freestanding (001)-oriented Hf0.5Zr0.5O2 thin film 6 cation layers thick, cut from the ferroelectric orthorhombic Pca2_1 phase, polar axis c, Hf and Zr in alternate planes, in-plane lattice relaxed, with areas as cut, with 1 × (OH⁻ added on the positive face and H⁺ added on the negative face) per 26 Å² cell / r2SCAN+rVV10 (remark: not checked against measurements) / lower principal in-plane strain from the bulk's lattice (positive if tensile): -1.71 % / higher principal in-plane strain from the bulk's lattice (positive if tensile): 1.22 % / energy gained by relaxing the in-plane lattice: 11.9 meV per cation
amorphous indium-gallium oxide (1:5 In:Ga), Ga atom (bonded to 4 O; 3.47 Å from the defect) at an O vacancy (charge 0; the missing O was bonded to 3 Ga; nearest metals Ga at 1.5 Å, Ga at 1.6 Å, Ga at 2.2 Å, Ga at 3.5 Å and Ga at 3.9 Å) / LAK on r2SCAN geometries (remark: such values missed their lab check; a learned potential made the glass; the sign means little, as η is near 1) / ⁷¹Ga QCC (C_Q): -19.4 MHz
amorphous InGaZnO4 generated with a cooling rate of 270 K/ps, O atom (of a hydroxyl; neighbours Ga at 1.87 Å (which has 4 O), In at 2.26 Å (6 O); H at 0.983 Å; 0.98 Å from the defect) at interstitial H (charge +1; as a hydroxyl; nearest metals Ga at 2.4 Å, Ga at 2.6 Å, In at 2.7 Å, In at 2.8 Å and Ga at 2.9 Å) / r²SCAN (remark: such values missed their lab check; a learned potential made the glass; the sign means little, as η is near 1) / C_Q(¹⁷O): 5.58 MHz / electric field gradient asymmetry parameter: 0.85
pristine RuAl(110), Cl atom (bonded to Si) of intact adsorbed SiMeCl3, adsorption density 1.00 nm⁻² / r2SCAN on r2SCAN+rVV10 geometries (remark: at best metastable, as a reacted form is lower; the hole is probably overscreened in this small cell; a charge-transfer final state, so the main line may lie higher) / QTAIM charge of Cl in the presence of the core hole, including the hole's charge: -0.11 e / Bader electron gain ΔN of the adsorbate in response to core ionization (overestimates the transferred charge): 0.64
KTaO3 in its perovskite form, (001)-oriented film under -2% biaxial strain, space group P4mm / LDA (remark: not checked against measurements) / strain energy E_strain relative to the zero-stress cell: 84.2 meV per formula unit / average in-plane stress (tensile positive): -10.5 GPa
a-SiCN:H with 21 at.% H (modeled as Si46N32C26H28), reaction Si-H + H2O → Si-OH + H2 of one molecule with one Si-H bond, at one 1.49 Å bond picked for a low transition state and for a low product, with the attacked Si bonded to 1 H and 3 N, and the leaving H to 1 Si / transition-state theory on r2SCAN+rVV10 (remark: not checked against measurements; the glass is a bond-switching model; this glass's gap and easiest reactions may be those of defects; may be several orders of magnitude too high; no tunnelling or back reaction) / log10 of the first-order rate constant in s⁻¹ at 25 °C for a molecule adjacent to the bond: -10.9 / log10 of the rate in s⁻¹, normalized per bond, at the equilibrium gas loading for 1 bar and 25 °C: -10.9
wurtzite AlN [P63mc], interstitial N, charge -2, spin 1/2, about Cs symmetry, nucleus: Al with 5 N at 1.90 to 1.99 Å, 1.9 Å from the atom with the most spin, mean of 2 alike / DD-PBE0 on HSE06 geometries (remark: this charge is never the stable one; the isotropic part lacks core polarization) / a_iso(²⁷Al): -34.9 MHz / axial part b of the aluminum-27 hyperfine interaction (A∥ = A_iso + 2b): 2.09 MHz
W(N(CH3)2)2 adsorbed on W(110) / rev-vdW-DF2 (remark: this method missed its lab check) / reaction energy to form it from solid tungsten and gaseous CH4, NH3 and H2: 1.51 eV
Ru-doped Σ5 (310)[001] symmetric tilt grain boundary of bcc Mo, substitutional at a Mo site 1.2 Å from the GB plane, one solute per 0.78 nm² / r²SCAN (remark: this method missed its lab check) / segregation energy from substitutional solution in bulk molybdenum (negative when the solute is bound): -0.68 eV
layered hexagonal (held flat) Al0.75Sc0.25N with Zr on 12.5% of the cation sites and compensating vacancies on 4.17% of the cation sites, stress-free, one quasi-random Al28Sc12Zr6N48 cell / r2SCAN+rVV10 / ECN(N): 4.2 / average bond length of N: 2.013 angstrom
C-type dysprosium sesquioxide, Ta incorporated on the Dy sublattice, Wyckoff 24d, CN = 6 (O), d_avg = 2.28 Å / HSE06 (remark: a charge may not be stable) / no-phonon line energy for hole trapping by the defect in charge state +1: 4.63 eV / relaxation energy for hole capture in charge state +1: 1.05 eV / mean phonon energy of the q → q + 1 hole-capture transition with q = +1: 73 meV / lower bound to the Huang-Rhys S factor for hole capture at a centre in charge state +1: 14.5 / crossing-point barrier for nonradiative multiphonon hole capture by the center in charge state +1: 3.04 eV / PL band maximum ħω_max for radiative capture of a VBM hole in charge state +1: 3.58 eV
amorphous SiO2 surface bearing 4.1 OH groups per nm², bis(ethylcyclopentadienyl)ruthenium adsorbed on a full inhibitor layer of methanesulfonic acid (bound by MeSO3H + OH* → CH3SO3* + H2O; 3.4 per nm²), less one molecule per cell,, 1.45 nm² supercell / optB88-vdW//r2SCAN+rVV10 (remark: not checked against measurements; one patch of a glass that a learned potential made; the slab has a lower form) / energy of molecular adsorption, with negative values meaning bound: -1.15 eV